First-principles data

Compound	Space group	Theory	Bulk modulus in HSE06 [GPa]	Shear modulus in HSE06 [GPa]	Young's modulus in HSE06 [GPa]
Gd₂Cu(SO₄)₂(TeO₃)₂	P1̄	HSE06	44	29	72
EuZnSi	P6₃/mmc	HSE06	51	43	100